Crystal; Symmetry; Case; Theory; Remark; Result
stannite-type Ag2ZnSnS4; -; chromium at the silver position, 10% Cr doping; DFT-r2SCAN; doubtful: the moment doesn't fit the electron count, so bands are partly filled on this k-mesh; "total magnetic moment per cell 4.75 Bohr magnetons; largest atomic spin magnetic moment 3.777 Bohr magnetons"
AuBiO2; -; film, in (001) orientation,, slab thickness of about 12 Å, surface indexed in the ordered cell; MGGAC; -; computed band gap 1.7 eV
monoclinic Sb2AsS2; C2/m; silicon at the arsenic position, on 1 of 6 sublattice sites; r²SCAN+D3(BJ); -; "lattice parameter a 10.80 Å; cell length b 3.966 Å; c 12.45 Å; average distance from the impurity site to the 3 nearest atoms 2.543 Å; atomic volume change ΔΩ/Ω0 -0.061 %"
monoclinic La5YAs6 (010) surface; C2/m; 6.4 Å thick film; DFT-PBEsol; -; workfunction 3.3 eV
tetragonal WRu2Al (110) surface; P4/mmm; 8.4 Å thick film; r²SCAN+rVV10; -; workfunction 5.0 eV
monoclinic Zr5N5O2; C2/m; neutral vacant nitrogen site (5-fold site), 36-atom supercell, referenced to the pure elements; DFT-HSE06; doubtful: it includes the strain energy of another functional's geometry; formation energy E_f 3.3 eV
VMo2Mn3; P4/mmm; -; DFT-r2SCAN; doubtful; "spin polarisation near the Fermi level 34.73 %; largest atomic spin magnetic moment 2.809 Bohr magnetons"
FeBi2; I4/mcm; (101) surface, 10.9 Å film; DFT-r2SCAN; -; computed band gap 0.0 eV